Measurements on Mg0.5Zn0.5O (alloy) find a band gap of 4.5 eV (film). Within PBE+D3(BJ), neutral H in an interstitial position in ordered Mg0.5Zn0.5O (P-4m2, tetragonal) (32-atom cell) is found to have a computed widest DOS gap near the Fermi level E_F of 1.869 eV and a computed ε(lowest unoccupied) − ε(highest occupied) of 0.000 eV.
An I dopant on a S site (next to 3 Pt) in tin platinum sulfide SnPtS4 (P-3m1, trigonal) (1 in 16) was studied in r2SCAN+D3(BJ) (remark: doubtful: the moment doesn't fit the electron count, so bands are partly filled on this k-mesh), where its net spin magnetization integrated over the cell equals 0.813 μ_B and its largest local spin magnetic moment μ_spin equals 0.163 μ_B.
Sc3AlN4 (Pm-3m) was studied in PET-MAD-S 1.6 (machine-learned potential), where its Debye temperature from elastic constants equals 951.4 K.
Experimentally, Pd (fcc, Fm-3m) has a mean surface energy of 2.1 J/m². Within MEAM (force field), the (001) surface of palladium (Pd) (11.7 Å film) is found to have a specific surface energy of 1.73 J m⁻².